ZnCdO2 (R3m, no. 160), +3% isotropic strain within the (10-10) plane; DFT (PBE); strain energy 11.36 meV atom⁻¹; average in-plane normal stress (+ tensile, − compressive) 4.191 GPa
Al2Tl2SSe3 (P3m1, no. 156), -1.6% [1-100] uniaxial strain; PBE+D3(BJ); strain energy 1.452 meV atom⁻¹; σ_uniaxial (tensile > 0) -1.068 GPa
hcp Re, +3% isotropic strain within the (11-20) plane; PET-OMat-S (machine-learned potential); strain energy 46.24 meV atom⁻¹; average in-plane normal stress (+ tensile, − compressive) 15.95 GPa
Ga6P5As (Pmm2), -0.8% biaxial strain in the (100) plane; DFT (PBE); strain energy 1.644 meV atom⁻¹; average in-plane normal stress (+ tensile, − compressive) -1.400 GPa
Si2GeSn (P3m1, no. 156), (11-20) plane strained biaxially by +2.4%, remaining dimensions unchanged; SevenNet-l3i5 (machine-learned potential); strain energy 12.26 meV atom⁻¹; average in-plane normal stress (+ tensile, − compressive) 3.138 GPa
Cd2STe (P-4m2), +1% biaxial strain in the (110) plane; DFT (PBE); strain energy 0.615 meV atom⁻¹; average in-plane normal stress (+ tensile, − compressive) 0.410 GPa
rock-salt TiN (Fm-3m, no. 225), +0.75% isotropic strain within the (001) plane; GFN1-xTB (tight binding); strain energy 1.501 meV atom⁻¹; average in-plane normal stress (+ tensile, − compressive) 2.798 GPa
ZrCdCSe (P3m1, no. 156), -2% [0001] uniaxial strain; DFT (r2SCAN); strain energy 1.871 meV atom⁻¹; σ_uniaxial (tensile > 0) -1.345 GPa
MoNbN2 (P-3m1, no. 164), sheared by +1.5% between the [1-100] and [0001] axes; PET-MAD-S 1.6 (machine-learned potential); strain energy 1.903 meV atom⁻¹; shear stress τ 3.926 GPa
SnZnO3 (R3m, no. 160), (0001) plane strained biaxially by +2.4%, remaining dimensions unchanged; DFT-LDA; strain energy 15.06 meV atom⁻¹; average in-plane normal stress (+ tensile, − compressive) 8.651 GPa
Al3PAsSb (P3m1, no. 156), sheared by +2.25% between the [0001] and [11-20] axes; DFT (PBEsol); strain energy 1.194 meV atom⁻¹; shear stress τ 0.707 GPa
GaS, free-standing 2D crystal, uniaxial strain of -0.8% parallel to the shortest primitive vector; SevenNet-l3i5+D3(BJ) (machine-learned potential); strain energy 0.330 meV atom⁻¹; in-plane uniaxial stress (+ tensile, − compressive) -0.477 N/m
Cd6TeS3Se2 (Cm, no. 8), -1% isotropic strain within the (001) plane; Stillinger-Weber (force field); strain energy 1.845 meV atom⁻¹; average in-plane normal stress (+ tensile, − compressive) -1.093 GPa
Ti2CaBaO6 (P4/mmm, no. 123), ε = +2% along [001], all other strain components zero; rigid-ion Morse (force field); strain energy 3.615 meV atom⁻¹; σ_uniaxial (tensile > 0) 4.603 GPa
BiSb3Se2Te4 (R3m, no. 160), +3% isotropic strain within the (0001) plane; PBE+D3(BJ); strain energy 11.77 meV atom⁻¹; average in-plane normal stress (+ tensile, − compressive) 2.026 GPa
Al3GaO6 (R3, no. 146), -2% [0001] uniaxial strain; MACE-MPA-0 (machine-learned potential); strain energy 4.087 meV atom⁻¹; σ_uniaxial (tensile > 0) -7.067 GPa
rock-salt PbS, -0.5% isotropic strain within the (001) plane; PET-OMat-S (machine-learned potential); strain energy 0.571 meV atom⁻¹; average in-plane normal stress (+ tensile, − compressive) -0.684 GPa
SbBr3 (C2/m), -1.6% uniaxial strain along [100]; PBE+D3(BJ); strain energy 0.620 meV atom⁻¹; σ_uniaxial (tensile > 0) -0.330 GPa
RuPtNi2Ge4 (Pm), +1.2% biaxial strain in the (001) plane; MACE-MPA-0 (machine-learned potential); strain energy 2.427 meV atom⁻¹; average in-plane normal stress (+ tensile, − compressive) 2.137 GPa
SnLi2N2 (P-3m1, no. 164), sheared by +1.12% between the [0001] and [1-100] axes; r2SCAN+rVV10; strain energy 0.381 meV atom⁻¹; shear stress τ 1.101 GPa
CdHgSSe (R3m), +2.4% uniaxial strain along [0001]; DFT (PBEsol); strain energy 3.042 meV atom⁻¹; σ_uniaxial (tensile > 0) 1.541 GPa
Ag2NiSn (Pmm2), +3% biaxial strain in the (001) plane; SevenNet-l3i5 (machine-learned potential); strain energy 8.606 meV atom⁻¹; average in-plane normal stress (+ tensile, − compressive) 2.675 GPa
Ni2PAsS2 (P2_1, no. 4), +1% isotropic strain within the (001) plane; PET-OMat-S (machine-learned potential); strain energy 1.876 meV atom⁻¹; average in-plane normal stress (+ tensile, − compressive) 2.016 GPa
ZrHf2SiO8 (I-4m2, no. 119), (001) plane strained biaxially by +1.5%, remaining dimensions unchanged; PET-OMat-S (machine-learned potential); strain energy 7.012 meV atom⁻¹; average in-plane normal stress (+ tensile, − compressive) 5.921 GPa
ZnMg5S6 (C2/m, no. 12), +2% [100] uniaxial strain; SevenNet-0 (machine-learned potential); strain energy 2.100 meV atom⁻¹; σ_uniaxial (tensile > 0) 1.907 GPa
Sr6SiGeO2 (Pmma), +2.4% biaxial strain in the (001) plane, other dimensions held; DFT (PBE); strain energy 9.320 meV atom⁻¹; average in-plane normal stress (+ tensile, − compressive) 2.278 GPa
cristobalite-type BAsO4, +3% [110] uniaxial strain; PET-OMAD-S+D3(BJ) (machine-learned potential); strain energy 2.549 meV atom⁻¹; σ_uniaxial (tensile > 0) 2.222 GPa
HfTi5C3N3 (Pm), +1.5% shear strain between [001] and [010]; GFN1-xTB (tight binding); strain energy 0.803 meV atom⁻¹; shear stress τ 1.742 GPa
Pb4SSeTe2 (C2/m, no. 12), -1.5% [100] uniaxial strain; GFN1-xTB (tight binding); strain energy 0.938 meV atom⁻¹; σ_uniaxial (tensile > 0) -0.713 GPa
TiZr2Pb3O9 (Amm2, no. 38), -3% isotropic strain within the (100) plane; DFT (PBE); strain energy 16.20 meV atom⁻¹; average in-plane normal stress (+ tensile, − compressive) -6.740 GPa
Si2P2O (Cmc2_1, no. 36), +1% isotropic strain within the (001) plane; MACE-MPA-0 (machine-learned potential); strain energy 1.515 meV atom⁻¹; average in-plane normal stress (+ tensile, − compressive) 1.254 GPa
KSbSe2 (P2/c, no. 13), (100) plane strained biaxially by -4.5%, remaining dimensions unchanged; DFT (PBE); strain energy 18.05 meV atom⁻¹; average in-plane normal stress (+ tensile, − compressive) -2.041 GPa